Simulation summary

r2SCAN+rVV10 predicts that a two-dimensional (2D) nanosheet of tungsten ditelluride (WTe<sub>2</sub>) has an E<sub>vac</sub> − E<sub>F</sub> of 4.53 eV.
PBEsol predicts that the (001) face of orthorhombic AlW<sub>2</sub> (space group Fmmm) (19.6-Å-thick slab) has an E<sub>surf</sub> of 3.90 J m-2.
PET-MAD-S 1.6 (machine-learned potential) gives a neutral aluminum-site vacancy in FeSi-type AlPt (32-atom supercell, Pt-rich conditions) an energy of formation of 0.47 eV.
PBE gives the (100) face of monoclinic N<sub>5</sub>Ti<sub>2</sub>Zr<sub>3</sub> (space group C2/m) (10.6-Å-thick slab) an average nearest-neighbor distance of 2.118 Å, a z<sub>max</sub> − z<sub>min</sub> of the slab's atomic positions of 9.878 Å and a shortest nearest-neighbor distance of 1.934 Å.
PBEsol predicts that tetragonal FeGe<sub>4</sub>Mn (space group I422) (remark: without LO-TO splitting) has an ω<sub>max</sub>(Γ) of 334 cm-1.
PBEsol gives the (110) face of orthorhombic LaOS (space group Cmce) (8.0-Å-thick slab) an electron affinity χ of 1.72 eV.
r2SCAN+D3(BJ) predicts that a two-dimensional (2D) nanosheet of monoclinic MoSe<sub>4</sub>Ta (space group Cm) (1 ML) has an average nearest-neighbor distance of 2.553 Å, a thickness between the outermost atoms of 3.338 Å, a unit-cell parameter a of 3.393 Å and a cell length b of 5.885 Å.
PBEsol gives the (110) face of tetragonal Au<sub>4</sub>V (space group I4/m) (9.0-Å-thick slab) an average DOS within approximately ±0.2 eV of the Fermi level of 0.905 states/eV per atom, a spin polarisation of the electronic states near the Fermi level of 56.73 % and a maximum atom-resolved spin moment of 1.917 μB.